An O atom (bonded to 3 In; 3.28 Å from the defect) at interstitial H (charge -1; as a hydroxyl; nearest metals Zn at 2.4 Å, Zn at 2.4 Å, Zn at 2.5 Å, Zn at 2.5 Å and Ga at 2.6 Å) in amorphous InGaZnO4 of low density (4.75 g/cm³) was studied in HSE06 on r2SCAN geometries (remark: such values missed their lab check; a learned potential made the glass; it may ionize in a larger cell; metals trap two of the electrons, and in HSE06 such forms are almost never as stable as charge +1), where its ¹⁷O C_Q equals 4.28 MHz.